DFT results

Calculations on the Os_Si defect in quartz (silicon dioxide) (P3₂21) (charge +1, spin 1/2, about C2 symmetry, nucleus: Os with 4 O at 1.80 to 1.83 Å, part of the defect and with the most spin) with PBEsol on HSE06 geometries (remark: transition-metal guests' couplings missed their lab check; the orbital term is left out, and may be large; the isotropic part lacks core polarization) yield a dipolar hyperfine coupling constant T of ¹⁸⁹Os (A∥ = A_iso + 2T) of -73.3 MHz.
Calculations on the Osᵢ defect in diamond cubic silicon (charge 0, spin 1, about Td symmetry, nucleus: Os with 10 Si at 2.45 to 2.72 Å, part of the defect and with the most spin) with r2SCAN on HSE06 geometries (remark: transition-metal guests' couplings missed their lab check; the orbital term is left out, and may be large; the isotropic part lacks core polarization; in a test radical the isotropic part was over 25% off the all-electron value) yield a dipolar hyperfine coupling constant T of ¹⁸⁹Os (A∥ = A_iso + 2T) of 0.00 MHz.